First-principles data

compound  symmetry  case  method  remark  result
VNbO4  Pbcn  (010) surface plane, 11.5 Å slab  HSE06  -  net moment 0.33 μB/atom
Zr8C3N2  C2/m  (110) surface plane, 16.7 Å slab  HISS  -  work function 3.11 eV
RuCo4Si5  Cmmm  -  PET-OMat-S (machine-learned potential)  -  volume 11.2 Å³/atom
Y2Pd9Te  P4/mmm  platinum substituting for palladium (site 2 of 4), on 1 of 36 sublattice sites  r²SCAN  -  lattice constant a 4.084 Å; lattice constant c 12.23 Å; mean distance from the doped site to its 12 nearest neighbours 2.893 Å; change in volume per atom 0.019 %
ScAuZnAl  F-43m  (110) surface, 6.8 Å film  r²SCAN+D3(BJ)-ATM+SOC  -  surface energy 1.34 J/m2
Ti2Ru3Ni2Al3  C2/m  -  r²SCAN  -  calculated band gap 0.00 eV
ordered TiMo0.5W0.5Ge2Si2  C222  -  r²SCAN  -  density of states within about 0.4 eV of the Fermi level 0.333 states/eV per atom; shear modulus (Hill average) 110.9 GPa; Young's modulus (Hill average) 268.4 GPa; energy of mixing from TiWGe2Si2 and TiMoGe2Si2 in the F222 structure -0.167 meV/atom; Poisson's ratio (Hill average) 0.211; longitudinal speed of sound in a polycrystal 6.397 km/s
Cr3Rh4  I4/mmm  -  LDA  -  density of states within about 0.2 eV of the Fermi level 0.986 states/eV per atom
InAlO3  Pnma  (100) surface plane, 7.9 Å slab  MACE-MPA-0+D3(BJ) (machine-learned potential)  -  surface energy 1.78 J/m2
ordered CdS0.2Te0.2Se0.6  Cm  -  GGA-PBEsol  -  energy of formation -0.43 eV/atom
Al2GaB3N6  P31m  (10-10) surface, 8.6 Å film  GGA-PBEsol  -  surface energy 1.02 J/m2
W3S4Te2  Cm  sheet, 2 ML  HSE06+D3(BJ)  doubtful  electron affinity 3.00 eV